Calculated properties

a Si dangling bond (backed by three C) with added H near the interface of SiO2 on 4H-SiC(11-20), 0.8 Å into the 4H-SiC from interface 1 by DFT-r2SCAN (remark: one site in one model; one charge is only metastable; a lower structure may be missing; the same calculation in HSE06 missed its lab check) -> thermodynamic charge-state transition energy (+1/0) measured from the valence band top of 4H-SiC -0.19 eV